When ScTi2N3 (I4/mmm, No. 139) is calculated with r2SCAN, the net spin moment is 0.0 μB/atom. We ran HSE06 on dirubidium tungstate (C2/m, No. 12) and found that its net spin moment is 0.0 μB/atom. When monoclinic lanthanum orthotantalate is calculated with r2SCANh, the net spin moment is 0.0 μB/atom. We ran r2SCAN on AgZnGaS3 (Cm, No. 8) and found that its net spin moment is 0.0 μB/atom. When Pb3SiO8 (P3221, No. 154) is calculated with r2SCAN, the net spin moment is 0.0 μB/atom. We ran r2SCAN on iridium monoboride (P-6m2, No. 187) and found that its net spin moment is 0.0 μB/atom. When Tm3Ni2Hg2 (Cmmm) is calculated with r2SCAN+rVV10 (remark: 4f moments left out), the net spin moment is 0.0 μB/atom. We ran HSE06 on Cd5Al2Te8 (I-4m2, No. 119) and found that its net spin moment is 0.0 μB/atom. We ran r2SCAN on TiV2Cr (Immm, No. 71) and found that its net spin moment is 0.0 μB/atom. We ran r2SCAN on Ti3TlN (Pm-3m) and found that its net spin moment is 0.0 μB/atom. We ran r2SCAN on Pd8GaSn2 (P4/mmm, No. 123) and found that its net spin moment is 0.0 μB/atom. We ran HSE06 on germanium(II) oxide (P212121, No. 19) and found that its net spin moment is 0.0 μB/atom. When Na3ErI6 (C2, No. 5) is calculated with r2SCAN+rVV10 (remark: 4f moments left out), the net spin moment is 0.0 μB/atom. When SmPd2Ga3 (P6/mmm, No. 191) is calculated with r2SCAN (remark: 4f moments left out), the net spin moment is 0.0 μB/atom. We ran r2SCAN+rVV10 on TlSr4O5 (I4/m, No. 87) and found that its net spin moment is 0.0 μB/atom. When Tl2Pd3Se4 (Fmmm, No. 69) is calculated with r2SCAN, the net spin moment is 0.0 μB/atom. When tetragonal silicon(IV) sulfide is calculated with B3LYP, the net spin moment is 0.0 μB/atom. We ran r2SCAN0 on Zn3BeTe4 (I-42m, No. 121) and found that its net spin moment is 0.0 μB/atom. When orthorhombic calcium tin oxide is calculated with r2SCAN+rVV10, the net spin moment is 0.0 μB/atom. When palladium ditelluride (P-3m1, No. 164) is calculated with vdW-DF-cx, the net spin moment is 0.0 μB/atom. When MgMnSe2 (P-4m2, No. 115) is calculated with r2SCAN, the net spin moment is 0.0 μB/atom. We ran HSEsol on GeTe3 (Pmm2, No. 25) and found that its net spin moment is 0.0 μB/atom. When Li2ZnSiS4 (Pc) is calculated with r2SCAN, the net spin moment is 0.0 μB/atom. We ran r2SCAN on HgIn2S4 (Fd-3m) and found that its net spin moment is 0.0 μB/atom. When Sc5Pt3 (P63/mcm) is calculated with r2SCAN+rVV10, the net spin moment is 0.0 μB/atom. We ran HSE06 on Ca2OSe (Pmmn, No. 59) and found that its net spin moment is 0.0 μB/atom. When TlThF5 (P21/c, No. 14) is calculated with r2SCAN, the net spin moment is 0.0 μB/atom. We ran r2SCAN+rVV10 on CaZn2As2 (P-3m1) and found that its net spin moment is 0.0 μB/atom. We ran HSE06+D3 on aluminium monotelluride (R-3m, No. 166) and found that its net spin moment is 0.0 μB/atom. When Sr3Cu2Si3 (Amm2, No. 38) is calculated with PBEsol, the net spin moment is 0.0 μB/atom. When La2Pt3Si5 (Ibam, No. 72) is calculated with r2SCAN, the net spin moment is 0.0 μB/atom. We ran HSE06 on LiCuF2 (R-3m, No. 166) and found that its net spin moment is 0.0 μB/atom.